We ran r2SCAN meta-GGA on Fe1 Ta1 Ti2 [P4/mmm] and found that its ΔH_f is -0.07 eV/atom.
When Ge1 O5 Sc2 Zn1 [P3m1] is calculated with B3PW91, the computed E_g (direct) is 3.642 eV and the median energy of optical excitations is 7.969 eV.
When Hg1 Mg4 S2 Te3 [R3m] is calculated with r2SCAN-L (remark: doubtful: it includes the strain energy of another functional's geometry), the ΔH_f is -0.98 eV/atom.
When scandium(III) selenide [Immm] is calculated with MACE-MPA-0 (machine-learned potential), the ΔH_f is -1.28 eV/atom.
When C1 N4 Nb5 [R-3m] (pressure: 10 GPa) is calculated with DFT (PBEsol), the mean density of states in a window of roughly ±0.2 eV centred on E_F is 0.419 states/eV per atom.
When Al2 S1 Se2 [I41md] (pressure: 4 GPa) is calculated with MACE-MPA-0+D3(BJ) (machine-learned potential), the volume per atom is 23.4 Å³/atom.
When S4 Se1 Sn8 Te3 [C2/m] (uniaxial [001] strain of +1%) is calculated with MACE-MPA-0 (machine-learned potential), the ΔE vs. the undeformed cell is 0.306 meV per atom and the tension-positive uniaxial stress is 0.353 GPa.
We ran HSE06 hybrid DFT on B6 Mg1 Ta2 [P6/mmm] and found that its computed electronic band gap is 0.00 eV.
When FeB-type zirconium monogermanide (pressure: 4 GPa) is calculated with DFT-LDA, the volume per atom is 17.6 Å³/atom.
When Ga3 N2 Sn2 Ti1 [P3m1] (fixed Sc3TiSn2N2 cell) is calculated with rev-vdW-DF2, the computed electronic band gap is 0.00 eV.
When Co1 Fe5 Ni1 [Cm] (under biaxial strain of -4.5% in the (100) plane) is calculated with GAM, the volume per atom is 11.6 Å³/atom.
Measurements on H8 O12 P2 Zn3 (α-hopeite, Pnma) find a formation enthalpy of -4102 kJ/mol (298 K). When H8 O12 P2 Zn3 [P21/c] is calculated with r2SCAN+rVV10, the ΔH_f is -1.65 eV/atom.
We ran HSE06 hybrid DFT on Cu1 In8 Ni2 Pd1 [P422] and found that its ΔH_f is -0.24 eV/atom.
When LaYFe2CSi2 [Cm] is calculated with HSE12, the computed electronic band gap is 0.00 eV.
We ran r2SCAN meta-GGA on Hg1 Ta8 [I4/mmm] and found that its volume per atom is 18.3 Å³/atom.
When K2 N2 Ti1 [P-3m1] (under biaxial strain of +1.2% in the (0001) plane) is calculated with r2SCAN meta-GGA, the computed electronic band gap is 0.00 eV.